Ag<sub>3</sub>Co<sub>4</sub>Ir (P3m1) by SevenNet-l3i5 (machine-learned potential) => Hill-averaged shear modulus G<sub>H</sub> 37.81 GPa, Hill-averaged Young's modulus 104.8 GPa, single-crystal elastic constant C11 236.9 GPa, single-crystal elastic constant C12 145.2 GPa, single-crystal elastic constant C13 107.2 GPa, single-crystal elastic constant C33 202.5 GPa
Hf<sub>3</sub>N<sub>4</sub> (Pnma) by DFT (PBEsol) => Hill-averaged shear modulus G<sub>H</sub> 106.5 GPa, Hill-averaged Young's modulus 275.3 GPa, Poisson's ratio (Hill) 0.292, polycrystalline longitudinal elastic wave velocity v<sub>l</sub> 5.542 km s⁻¹, S-wave velocity of the polycrystalline material 3.004 km s⁻¹, Debye temperature from elastic constants 437.3 K
GeSc<sub>2</sub>Te<sub>4</sub> (I-4) by r2SCAN meta-GGA => Hill-averaged shear modulus G<sub>H</sub> 4.34 GPa, Hill-averaged Young's modulus 12.10 GPa, single-crystal elastic constant C11 24.28 GPa, single-crystal elastic constant C12 16.73 GPa, single-crystal elastic constant C13 16.10 GPa, single-crystal elastic constant C33 26.24 GPa
Cl<sub>6</sub>K<sub>3</sub>Y (R-3) by PET-MAD-S 1.6+D3(BJ) (machine-learned potential) => Hill-averaged shear modulus G<sub>H</sub> 5.49 GPa, Hill-averaged Young's modulus 14.88 GPa, single-crystal elastic constant C11 32.09 GPa, single-crystal elastic constant C12 17.02 GPa, single-crystal elastic constant C13 11.82 GPa, single-crystal elastic constant C33 18.30 GPa
Bi<sub>8</sub>SSe<sub>5</sub>Te<sub>6</sub> (Pm) by PET-MAD-S 1.6+D3(BJ) (machine-learned potential) => Hill-averaged shear modulus G<sub>H</sub> 19.35 GPa, Hill-averaged Young's modulus 48.88 GPa, max. Γ phonon freq. (computed cell) 202.6 cm^-1, ΔE<sub>mix</sub> vs. R3m Bi<sub>4</sub>Se<sub>3</sub>Te<sub>3</sub> and R3m Bi<sub>4</sub>S<sub>3</sub>Te<sub>3</sub> -0.351 meV/atom, Poisson's ratio (Hill) 0.263
AlCoTi (P6<sub>3</sub>/mmc) by EAM (force field) (remark: doubtful: it relaxed to a cell whose proportions differ from the given one's by over 8%) => Hill-averaged shear modulus G<sub>H</sub> 19.32 GPa, Hill-averaged Young's modulus 54.15 GPa, single-crystal elastic constant C11 124.8 GPa, single-crystal elastic constant C12 91.83 GPa, single-crystal elastic constant C13 43.87 GPa, single-crystal elastic constant C33 220.6 GPa
Ni8Zr7Ti (I4/mmm) by EAM (force field) => Hill-averaged shear modulus G<sub>H</sub> 51.07 GPa, Hill-averaged Young's modulus 135.7 GPa, max. Γ phonon freq. (computed cell) 272.8 cm^-1, Poisson's ratio (Hill) 0.328, polycrystalline longitudinal elastic wave velocity v<sub>l</sub> 5.063 km s⁻¹, S-wave velocity of the polycrystalline material 2.561 km s⁻¹
Ag<sub>3</sub>F<sub>7</sub>Hf (Cm) by DFT (PBEsol) => Hill-averaged shear modulus G<sub>H</sub> 9.88 GPa, Hill-averaged Young's modulus 27.37 GPa, Poisson's ratio (Hill) 0.385
F<sub>2</sub>O<sub>6</sub>P<sub>2</sub>Sn (P-3) by DFT-LDA => Hill-averaged shear modulus G<sub>H</sub> 28.80 GPa, Hill-averaged Young's modulus 71.00 GPa, single-crystal elastic constant C11 103.3 GPa, single-crystal elastic constant C12 11.40 GPa, single-crystal elastic constant C13 28.29 GPa
Bi<sub>2</sub>Fe (I4/mcm) by PET-OMat-S (machine-learned potential) => Hill-averaged shear modulus G<sub>H</sub> 17.22 GPa, Hill-averaged Young's modulus 47.68 GPa, single-crystal elastic constant C11 85.93 GPa, single-crystal elastic constant C12 53.10 GPa, single-crystal elastic constant C13 58.72 GPa, single-crystal elastic constant C33 113.2 GPa
LaO<sub>6</sub>Sr<sub>2</sub>Ta (C2/m) by HSE06 hybrid DFT => Hill-averaged shear modulus G<sub>H</sub> 51.23 GPa, Hill-averaged Young's modulus 136.5 GPa, Poisson's ratio (Hill) 0.332, polycrystalline longitudinal elastic wave velocity v<sub>l</sub> 5.610 km s⁻¹, S-wave velocity of the polycrystalline material 2.811 km s⁻¹, Debye temperature from elastic constants 379.5 K
Al<sub>2</sub>Cu<sub>5</sub> (R-3m) by EAM (force field) => Hill-averaged shear modulus G<sub>H</sub> 56.91 GPa, Hill-averaged Young's modulus 151.7 GPa, single-crystal elastic constant C11 252.9 GPa, single-crystal elastic constant C12 108.3 GPa, single-crystal elastic constant C13 89.65 GPa, single-crystal elastic constant C33 276.7 GPa
AgF<sub>6</sub>PtRb (P312) by SevenNet-0 (machine-learned potential) => Hill-averaged shear modulus G<sub>H</sub> 6.39 GPa, Hill-averaged Young's modulus 17.35 GPa, single-crystal elastic constant C11 38.50 GPa, single-crystal elastic constant C12 27.41 GPa, single-crystal elastic constant C13 14.89 GPa, single-crystal elastic constant C33 17.88 GPa
As<sub>3</sub>NPd<sub>2</sub> (P2<sub>1</sub>) by PET-MAD-S 1.6 (machine-learned potential) => Hill-averaged shear modulus G<sub>H</sub> 48.62 GPa, Hill-averaged Young's modulus 128.0 GPa, max. Γ phonon freq. (computed cell) 600.0 cm^-1, ΔE<sub>mix</sub> vs. Pa-3 PdN<sub>2</sub> and Pa-3 PdAs<sub>2</sub> 202.9 meV/atom, Poisson's ratio (Hill) 0.316, polycrystalline longitudinal elastic wave velocity v<sub>l</sub> 4.865 km s⁻¹
Be<sub>6</sub>NiO<sub>8</sub> (Fm-3m) by HSE06 hybrid DFT => Hill-averaged shear modulus G<sub>H</sub> 140.5 GPa, Hill-averaged Young's modulus 350.3 GPa, single-crystal elastic constant C11 315.3 GPa, single-crystal elastic constant C12 188.0 GPa, single-crystal elastic constant C44 236.9 GPa, Poisson's ratio (Hill) 0.247
Br<sub>2</sub>Cl<sub>2</sub>MnNa<sub>2</sub> (Pmm2) by MACE-MPA-0 (machine-learned potential) => Hill-averaged shear modulus G<sub>H</sub> 9.58 GPa, Hill-averaged Young's modulus 24.35 GPa, max. Γ phonon freq. (computed cell) 217.2 cm^-1, Poisson's ratio (Hill) 0.271, polycrystalline longitudinal elastic wave velocity v<sub>l</sub> 3.277 km s⁻¹, S-wave velocity of the polycrystalline material 1.837 km s⁻¹